vdW-DF2 predicts that pyrochlore Lu2Ti2O7 (at 8 GPa) has an electron effective mass of 1.05 m_e.